First-principles data

Ni1 Se2, bromine-for-selenium substitution in a sheet, 5.56% Br
functional: HSE06
valence band maximum below the vacuum level: 5.51 eV